Computed values

crystal; method; remark; atomic adsorption energy with respect to the isolated atom (negative means binding) [eV]
one Ru adatom on pseudomorphic 2 ML Ru/Cu(111); DFT-PBEsol; "the same calculation in r2SCAN+rVV10 missed its lab check on metal adatoms; the adatom is partly embedded, or the surface buckles under it; probably depends on the cell's size; functionals disagree on its spin; the added element's arrangement is assumed"; -8.147
isolated Cu_ad on Rh(111) (biaxial tension, ε = 1.5%); DFT-PBEsol; the same calculation in r2SCAN+rVV10 missed its lab check on metal adatoms; -3.447
isolated Cu adatom on W(110) whose top layer contains Al at a fraction of 1/4; RPBE; "the same calculation in r2SCAN+rVV10 missed its lab check on metal adatoms; the added element's arrangement is assumed"; -3.041
Ru adatom (single) on Ru(0001), top layer Ru_3Ta in composition; r²SCAN+rVV10; "this method missed its lab check on metal adatoms; functionals disagree on its spin; the added element's arrangement is assumed"; -5.568
isolated Cu adatom on Ta(110) whose top layer contains Mg at a fraction of 1/4; RPBE; "the same calculation in r2SCAN+rVV10 missed its lab check on metal adatoms; the added element's arrangement is assumed"; -3.259
one adsorbed Ir atom on an Mo(211) substrate; DFT-PBEsol; the same calculation in r2SCAN+rVV10 missed its lab check on metal adatoms; -8.399
one adsorbed Mo atom on an Fe(110) substrate; r²SCAN+rVV10; "this method missed its lab check on metal adatoms; functionals disagree on its spin"; -4.494
a single Co adatom on Co(0001) with Ta in a quarter of its top layer; r²SCAN+rVV10; "this method missed its lab check on metal adatoms; the added element's arrangement is assumed"; -4.487
a single Cu adatom on Si(111), with one H on each top Si atom; DFT-PBEsol; "the same calculation in r2SCAN+rVV10 missed its lab check on metal adatoms; the adatom is metastable, as it's lower once it enters or rearranges the surface"; -1.944
single Si adatom on bare CoSi2(111), ending in a Si-Co-Si trilayer; r²SCAN+rVV10; not checked against measurements; -5.310